Within r2SCAN+rVV10, UPmRb2Te4 in P2/m is found to have an effective mass of electrons of 0.45 mₑ. Within r2SCAN+rVV10, Ra2PoSe2 in I4/mmm is found to have an effective mass of electrons of 0.61 mₑ. BiMgPuO6 in P-31c was studied in r²SCAN, where its effective mass of electrons equals 2.20 mₑ. CoEr2BaO5 in Immm was studied in r2SCAN+U, where its effective mass of electrons equals 0.75 mₑ.